| Crystal | System | Method | Remark | Result |
|---|---|---|---|---|
| O vacancy near the amorphous HfO2/amorphous InGa3Zn2O8 interface | site in the amorphous InGa3Zn2O8 film, 0.7 Å off interface 1, bonds to 1 gallium, 1 hafnium and 1 zinc | TASK | one site in one model; the glass itself may hold the carrier; a nearby site is lower; a lower state of another sort isn't counted; not converged with the cell's size; a lower structure may be missing; the same calculation in HSE06 missed its lab check | (+2/0) charge transition level above the a-InGa3Zn2O8 VBM 2.46 eV |
| V_O + 2 H near the a-Al2O3/a-InGa3Zn2O8 interface | 1.1 Å from interface 1 on the amorphous InGa3Zn2O8 side | TASK | one site in one model; the passivant doesn't stay bonded at the defect; includes a wider rearrangement of the stack; the same calculation in HSE06 missed its lab check | (+4/+2) charge transition level above the a-InGa3Zn2O8 VBM 1.64 eV |